First-principles data

[r²SCAN] triclinic Ca16FeSi7O32 (P1, #1), (100)-oriented surface: surface energy per unit area = 1.02 J/m^2
[r²SCAN] hexagonal CaGe3O4 (P-62c, #190), (21-30)-oriented surface: surface energy per unit area = 0.44 J/m^2